Calculations on BaAlAu2Zn in I-4m2 with DFT-r2SCAN yield an average volume per atom of 23 Å3/atom.
With r2SCAN+rVV10, we obtain for VW2 in C2/m an average volume per atom of 15 Å3/atom.